Calculated properties

crystal; symmetry; theory; result
CsNaZrSe3; Cmcm, #63; r2SCAN+rVV10; "quadrupole coupling size (Na) 0.596 MHz; highest NQR line (Na) 0.309 MHz; field gradient Vzz (Zr) 3.80 ×10²¹ V/m²; field gradient's asymmetry (Zr) 0.36; quadrupole coupling size (Zr) 16.2 MHz; highest NQR line (Zr) 4.74 MHz"
Na3PaSn2Te6; C2/m, #12; r2SCAN+rVV10; "electron density of states mass 22 m_e; effective density of conduction states at 300 K 2.7e+21 per cm³; distance to the next conduction band 0.06 eV; hole mass 0.59 m_e; hole density of states mass 1.6 m_e; effective density of valence states at 300 K 5.3e+19 per cm³"